[DFT-PBEsol] tetragonal Zn₄PdPt₃Ba₂ (P-4m2): density of states within about 0.4 eV of the Fermi level = 0.342 states/eV per atom
[DFT-r2SCAN] rhombohedral Zr₃Hf₂C₂N₃ (R3m) (remark: doubtful): density of states within about 0.4 eV of the Fermi level = 0.210 states/eV per atom
[DFT-HSE06] rhombohedral NiLi₂O₆I (R3) (remark: doubtful: the run may have ended in a false, metastable or unconverged electronic or spin state): density of states within about 0.4 eV of the Fermi level = 0.198 states/eV per atom, spin polarisation near the Fermi level = 99.72 %
[r2SCAN+rVV10] tetragonal CrTi₂CN₂ (I4mm), Va_N⁰ center (next to 1 Cr and 5 Ti), 30-atom cell (remark: not the ground state): density of states within about 0.4 eV of the Fermi level = 0.256 states/eV per atom, spin polarisation near the Fermi level = -12.62 %, net spin moment of the cell = 12.14 μB, largest spin moment on one atom = 2.365 μB
[r2SCAN-L] HfRh4Ga3 (P4/mmm): density of states within about 0.4 eV of the Fermi level = 0.366 states/eV per atom
[DFT-HSE06] rhombohedral Cr₉Ta₄ (R-3m), Va_Ta⁰ center (16-fold site), 52-atom cell: density of states within about 0.4 eV of the Fermi level = 0.568 states/eV per atom
[DFT-HSE06] gamma-Ti₃O₅, Li_Ti center (site 2 of 2), 1 in 12: density of states within about 0.4 eV of the Fermi level = 0.249 states/eV per atom
[DFT-PBEsol] tetragonal Pt₃Mg₅ (I4/mcm): density of states within about 0.4 eV of the Fermi level = 0.368 states/eV per atom